First-principles data

With r²SCAN, we obtain for the (1 1 4) surface plane of Li11Nb12O36 (P1, triclinic) (remark: perhaps lowered by a distortion) a specific surface energy of 0.8 J/m².

Calculations on Pb9Mn3O16 (P-4n2, tetragonal) with r²SCAN yield a net spin moment of 0.0 μB/atom.

With r2SCAN+rVV10, we obtain for In6Ga2SeS7 (R3m, rhombohedral) a G-modulus of 17 GPa and a Young's modulus (Y) of 43 GPa.

Calculations on Nb2Mo2O11 (P-1, triclinic) with r2SCAN+U yield a volume of 14 Å³ per atom.